Simulation summary

amorphous InGaZnO4 (a-InGaZnO4), Zn atom (neighbours O at 1.88, 1.89, 1.97 and 2.13 Å; nearest metal Ga at 2.92 Å; 4.53 Å from the defect) at an O vacancy (charge +1; the missing O was bonded to 1 Ga and 2 Zn; nearest metals Zn at 1.8 Å, Ga at 1.8 Å, Zn at 2.3 Å, Zn at 2.6 Å and Zn at 3.2 Å) | LAK on r2SCAN geometries (remark: not checked against measurements; a learned potential made the glass; it may ionize in a larger cell; the isotropic part lacks core polarization; this form is never the stable one in HSE06) | ⁶⁷Zn isotropic hf coupling 15.7 MHz | ⁶⁷Zn HFC tensor principal value of least magnitude 14.9 MHz | principal value of A(⁶⁷Zn) with the second-largest magnitude 15.2 MHz | largest-magnitude principal value of the ⁶⁷Zn hyperfine tensor 16.9 MHz
clean (0001) facet of Co, reaction MoCl5 → MoCl4* + Cl* at a full inhibitor layer of (dimethylamino)trimethylsilane (bound by SiMe3(NMe2) → SiC5H14N* + ½ H2; 2.0 per nm²), less one molecule per cell,, slab cell with a surface area of 1.47 nm² | rev-vdW-DF2//r2SCAN+rVV10 (remark: not checked against measurements) | ETS − E(separated reactants) -4.46 eV | Ea from the adsorbed state 0.15 eV | energy of the adsorbed products relative to the separated reactants -4.45 eV
gas-phase dissociative ionization e⁻ + Hf(OEt) → Hf + OEt⁺ (rearranged) + 2 e⁻ | PBE0-D3(BJ)//ωB97X-D3(BJ) (remark: not checked against measurements; an atom's spin-orbit lowering may be too small) | thermochemical reaction threshold ΔE(0 K) 11.47 eV
gas-phase dissociative electron attachment e⁻ + RhMeF2 → RhF2⁻ + CH3 | r2SCAN-D4//ωB97X-D3(BJ) (remark: not checked against measurements) | thermochemical reaction threshold ΔE(0 K) -0.47 eV